r2SCAN+rVV10 gives the reaction SiH4(g) → SiH3* + H* (dissociative adsorption) at the two atoms of the upper terrace's last dimer (bare Si and bare Si) on bare Si(001)-(2×1) surface with rebonded SB steps (A = 4.73 nm² per surface cell) (remark: not checked against measurements; the steps were kept buckled, though a level form with spins is lower in some methods) an adsorption energy prior to reaction, negative for binding of -0.44 eV and a reaction energy relative to the separated reactants of -2.14 eV.

rev-vdW-DF2//r2SCAN+rVV10 predicts that the etch step (*Si)GeF3 + HF(g) → *SiH + GeF4(g) (HF breaking the last Ge-Si back bond; once the site has reacted with 2 HF) on (100)-(2×1) Si$_{0.5}$Ge$_{0.5}$ with one H on each dimer atom (site with one Ge atom initially bonded to three F (1.72, 1.74, 1.74 Å) and one Si (2.39 Å), 1.22 nm² surface cell) (remark: not checked against measurements; one random arrangement of the alloy) has a pre-reaction adsorption energy, negative for a bound state of -0.36 eV, an E$_{rxn}$, isolated reactants to isolated products of 0.36 eV, a final-state energy before desorption, relative to the separated reactants of 0.09 eV and a desorption energy (E$_{des}$) of the gas-phase product of 0.27 eV.

HSE06-D3(BJ)//r2SCAN+rVV10 gives the etch step (*O)SiF3 + CH2F2(g) → *OCH2F + SiF4(g) (CH2F2 breaking the last Si-O back bond; once the site has reacted with 2 HF) on amorphous SiO2 with 4.1 OH per nm² (at the Si that starts bonded to F at 1.56, F at 1.57, F at 1.57 and O at 1.60 Å, whose 1.60 Å bond breaks, 1.45 nm² cell) (remark: not checked against measurements; one patch of a glass that a learned potential made; one site of one small amorphous model; the surface is metastable, as it has a lower form) a pre-reaction adsorption energy (negative = favorable) of -0.28 eV, an E(separated products) − E(separated reactants) of 0.17 eV, a ΔE$_{rxn}$ (separated reactants → separated products, best site found) of -0.05 eV and an adsorbed product complex energy with respect to the isolated reactants of -0.15 eV.